DFT results

1. Bi at the Mo(110)/TiN(111) coincidence interface with N-terminated TiN, most stable site, one solute atom per 0.98 nm², matched at 14:13 surface cells, rotated by 0.8°, TiN strained by 0.2% and -2.7%: r2SCAN meta-GGA (remark: an idealized interface, with no sites tried inside the TiN) solute-to-nearest-Mo distance for the Bi solute 2.75 angstrom, solute-to-nearest-N distance for the Bi solute 3.75 angstrom, Bader charge of the Bi solute -0.40 e, Voronoi cell volume of the Bi solute 17.7 Å³